When the reaction NH2* + BuSH → SBu* + NH3 (BuSH = butanethiol) on aminated monoclinic HfO2(001), with 3.8 bridging NH2 and 3.8 bridging OH per nm² (1.06 nm² cell, gas at 10 Pa) is calculated with transition-state theory on r2SCAN+rVV10 (remark: not checked against measurements; the slab has a lower form), the Arrhenius activation energy of the gaseous product's desorption step, 250 °C is 0.46 eV, the log10 of the frequency factor for desorption of the gaseous product in s⁻¹ at 250 °C is 16.3 and the log10 of the first-order rate constant for desorption of the gaseous product in s⁻¹ at 250 °C is 11.8. We ran transition-state theory on HSE06-D3(BJ)//r2SCAN+rVV10 on the reaction C6H6N* + H* → aniline at a full inhibitor layer of aniline (bound by aniline + OH* → C6H6N* + H2O; 3.6 per nm²) on wurtzite-structure (B4) CoO(0001) with 5.7 bridging OH per nm², standing in for the native oxide of cobalt (1.40 nm² cell) (remark: r2SCAN+rVV10 missed its lab check on layers' densities and losses; other bonds change too) and found that its Arrhenius activation energy of the gaseous product's desorption step, 250 °C is 1.47 eV and its log10 of the first-order rate constant for desorption of the gaseous product in s⁻¹ at 250 °C is 4.0. We ran transition-state theory on HSE06-D3(BJ)//r2SCAN+rVV10 on the reaction [CH3O3S]* + HfCl4 → Cl* + [CH3O3S]HfCl3 at a full inhibitor layer of methanesulfonic acid (bound by MeSO3H + NH2* → CH3SO3* + NH3; 3.4 per nm²) on non-crystalline Si<sub>3</sub>N<sub>4</sub> with 4.3 surface NH<sub>2</sub> and 4.3 surface NH per square nanometer (1.16 nm² cell, gas at 10 Pa) (remark: not checked against measurements; its edge-sharing tetrahedra may be unusually reactive; one patch of a glass that a learned potential made; the slab has a lower form; with estimated vibrations) and found that its Arrhenius activation energy of the gaseous product's desorption step, 250 °C is 1.13 eV and its log10 of the first-order rate constant for desorption of the gaseous product in s⁻¹ at 250 °C is 8.4. When the reaction O-H* + Mo(NMe2)4 → O-Mo(NMe2)3* + HNMe2 (with further changes of bonds; Mo(NMe2)4 = tetrakis(dimethylamido)molybdenum) on amorphous Ta2O5 with 4.7 OH per nm² (1.27 nm² cell, gas at 10 Pa) is calculated with transition-state theory on optB88-vdW//r2SCAN+rVV10 (remark: not checked against measurements; one patch of a glass that a learned potential made; other bonds change too; the path was followed in a higher electronic state; the slab has a lower form; with estimated vibrations), the Arrhenius activation energy of the gaseous product's desorption step, 250 °C is 0.81 eV and the log10 of the first-order rate constant for desorption of the gaseous product in s⁻¹ at 250 °C is 6.1. When the reaction C5H7O2* + H2O → Hacac + OH* at a full inhibitor layer of acetylacetone (enol) (bound by Hacac + OH* → C5H7O2* + H2O; 2.8 per nm²) on Cu<sub>2</sub>O(100) with 5.6 bridging OH/nm² (model of native copper oxide) (1.43 nm² cell, gas at 10 Pa) is calculated with transition-state theory on r2SCAN+rVV10 (remark: this method missed its lab check on layers' densities and losses), the Arrhenius activation energy of the gaseous product's desorption step, 250 °C is 0.64 eV, the log10 of the frequency factor for desorption of the gaseous product in s⁻¹ at 250 °C is 17.2 and the log10 of the first-order rate constant for desorption of the gaseous product in s⁻¹ at 250 °C is 11.0. We ran transition-state theory on optB88-vdW//r2SCAN+rVV10 on the reaction Ru(dmbd)(CO)3 → Ru(dmbd)(CO)2* + CO (Ru(dmbd)(CO)3 = tricarbonyl(2,3-dimethylbutadiene)ruthenium) on AlN(0001) surface terminated by NH<sub>2</sub> on three quarters of the top Al and by NH<sub>3</sub> on the remaining quarter (1.00 nm² cell, gas at 10 Pa) (remark: not checked against measurements; the polar slab has an unscreened field) and found that its Arrhenius activation energy of the gaseous product's desorption step, 250 °C is 0.19 eV and its log10 of the first-order rate constant for desorption of the gaseous product in s⁻¹ at 250 °C is 11.9. When the reaction O-H* + HfCl4 → O-HfCl3* + HCl on methylated amorphous SiO2 (a model of SiOCH), with 2.8 Si-CH3 and 1.4 OH per nm² (1.45 nm² cell, gas at 10 Pa) is calculated with transition-state theory on HSE06-D3(BJ)//r2SCAN+rVV10 (remark: not checked against measurements; one patch of a glass that a learned potential made; the slab may have a lower form), the Arrhenius activation energy of the gaseous product's desorption step, 250 °C is 0.24 eV and the log10 of the first-order rate constant for desorption of the gaseous product in s⁻¹ at 250 °C is 11.6. We ran transition-state theory on r2SCAN+rVV10 on the reaction OH* + BuNH2 → C4H10N* + H2O (BuNH2 = butylamine) on amorphous Al<sub>2</sub>O<sub>3</sub> with 7.2 OH per 100 Å² of surface (1.11 nm² cell, gas at 10 Pa) (remark: not checked against measurements; one patch of a glass that a learned potential made; the slab has a lower form) and found that its Arrhenius activation energy of the gaseous product's desorption step, 250 °C is 0.71 eV, its log10 of the frequency factor for desorption of the gaseous product in s⁻¹ at 250 °C is 16.5 and its log10 of the first-order rate constant for desorption of the gaseous product in s⁻¹ at 250 °C is 9.7. When the reaction CH3S* + H2 → MeSH + H* at a full inhibitor layer of methanethiol (bound by MeSH → CH3S* + ½ H2; 6.1 per nm²) on clean (111) facet of Cu (1.48 nm² cell, gas at 10 Pa) is calculated with transition-state theory on r2SCAN+rVV10 (remark: this method missed its lab check on layers' densities and losses), the Arrhenius activation energy of the gaseous product's desorption step, 250 °C is 0.56 eV, the log10 of the frequency factor for desorption of the gaseous product in s⁻¹ at 250 °C is 16.4 and the log10 of the first-order rate constant for desorption of the gaseous product in s⁻¹ at 250 °C is 10.9. We ran transition-state theory on HSE06-D3(BJ)//r2SCAN+rVV10 on the reaction O-H* + Si(nPr)(OMe)3 → O-Si(nPr)(OMe)2* + MeOH (Si(nPr)(OMe)3 = trimethoxy(propyl)silane) on hydroxylated ZrO<sub>2</sub>(-111) in the monoclinic phase, with 4.5 bridging OH/nm² (1.33 nm² cell, gas at 10 Pa) (remark: not checked against measurements) and found that its Arrhenius activation energy of the gaseous product's desorption step, 250 °C is 0.81 eV and its log10 of the first-order rate constant for desorption of the gaseous product in s⁻¹ at 250 °C is 9.0. We ran transition-state theory on optB88-vdW//r2SCAN+rVV10 on the reaction N-H* + SiMe3(NMe2) → N-SiMe3* + HNMe2 (SiMe3(NMe2) = (dimethylamino)trimethylsilane) on NH-terminated TiN(111) (a full NH monolayer on the sites of the next N layer) (0.93 nm² cell, gas at 10 Pa) (remark: not checked against measurements) and found that its Arrhenius activation energy of the gaseous product's desorption step, 250 °C is 0.43 eV and its log10 of the first-order rate constant for desorption of the gaseous product in s⁻¹ at 250 °C is 11.7. We ran transition-state theory on rev-vdW-DF2//r2SCAN+rVV10 on the reaction OH* + aniline → NHPh* + H2O on amorphous TiO<sub>2</sub> with 4.1 OH per 100 Å² of surface (1.46 nm² cell, gas at 10 Pa) (remark: not checked against measurements; one patch of a glass that a learned potential made) and found that its Arrhenius activation energy of the gaseous product's desorption step, 250 °C is 0.59 eV and its log10 of the first-order rate constant for desorption of the gaseous product in s⁻¹ at 250 °C is 9.9. We ran transition-state theory on rev-vdW-DF2//r2SCAN+rVV10 on the reaction O-H* + Hf(MeCp)2Me2 → O-Hf(MeCp)2Me* + CH4 (Hf(MeCp)2Me2 = dimethylbis(methylcyclopentadienyl)hafnium) on amorphous WO<sub>3</sub>, OH coverage 4.1 nm⁻² (native WOx model) (1.46 nm² cell, gas at 10 Pa) (remark: not checked against measurements; one patch of a glass that a learned potential made) and found that its Arrhenius activation energy of the gaseous product's desorption step, 250 °C is 0.04 eV and its log10 of the first-order rate constant for desorption of the gaseous product in s⁻¹ at 250 °C is 12.9. We ran transition-state theory on HSE06-D3(BJ)//r2SCAN+rVV10 on the reaction O-H* + Hf(NMe2)4 → O-Hf(NMe2)3* + HNMe2 (Hf(NMe2)4 = tetrakis(dimethylamido)hafnium) at a full inhibitor layer of butanethiol (bound by BuSH + OH* → C4H9S* + H2O; 4.1 per nm²), less one molecule per cell, on amorphous MoO<sub>3</sub> with an OH density of 4.1 nm⁻², as a model of native Mo oxide (1.46 nm² cell, gas at 10 Pa) (remark: not checked against measurements; an upper limit; one patch of a glass that a learned potential made; with estimated vibrations) and found that its Arrhenius activation energy of the gaseous product's desorption step, 250 °C is 0.81 eV, its log10 of the first-order rate constant for desorption of the gaseous product in s⁻¹ at 250 °C is 10.9 and its log10 of the reaction probability per impingement at T = 250 °C is 0.0. We ran transition-state theory on optB88-vdW//r2SCAN+rVV10 on the reaction N-H* + SiMe3(NMe2) → N-SiMe3* + HNMe2 (SiMe3(NMe2) = (dimethylamino)trimethylsilane) on (NH<sub>2</sub> + H)/Si(100)-(2×1) (1 NH<sub>2</sub> and 1 H per dimer, all NH<sub>2</sub> on the same side of the row) (1.18 nm² cell, gas at 10 Pa) (remark: not checked against measurements) and found that its Arrhenius activation energy of the gaseous product's desorption step, 250 °C is 0.40 eV and its log10 of the first-order rate constant for desorption of the gaseous product in s⁻¹ at 250 °C is 11.8.